First-principles data

SrPtSb in P63/mmc, No. 194 was studied in GGA-PBEsol, where its density of states within about 0.2 eV of the Fermi level equals 0.772 states/eV per atom, its Drude plasma energy (mean over directions) equals 4.588 eV, its Drude plasma energy (in the basal plane) equals 5.434 eV, its Drude plasma energy (along c) equals 2.025 eV, its resistivity times mean free path, ρλ (mean over directions) equals 14.46 10⁻¹⁶ Ω m² and its resistivity times mean free path, ρλ (in the basal plane) equals 11.06 10⁻¹⁶ Ω m².

Within HSE, Sc2InSb in R-3m, No. 166 is found to have an elastic constant C13 of 47.10 GPa, an elastic constant C33 of 104.2 GPa, an elastic constant C44 of 47.56 GPa, a Poisson's ratio (Hill average) of 0.294, a longitudinal speed of sound in a polycrystal of 4.331 km/s and a transverse speed of sound in a polycrystal of 2.338 km/s.